Calculated properties

1. BaSrAuZn [F-43m, #216]: r²SCAN wavelength (dip in reflectance) 390 nm, reflectance (dip in reflectance) 18 %
2. Cu<sub>2</sub>ZnAl [P4/mmm, #123]: r²SCAN wavelength (dip in reflectance) 740 nm, reflectance (dip in reflectance) 45 %